| Compound | Space group | Method | Distance between the nearest copper and phosphorus atoms [Å] | Distance between the nearest manganese and phosphorus atoms [Å] | Distance between the nearest dysprosium and phosphorus atoms [Å] |
|---|---|---|---|---|---|
| Dy₂Mn₃Cu₉P₇ | P6̄ | r²SCAN | 2.34 | 2.49 | 2.88 |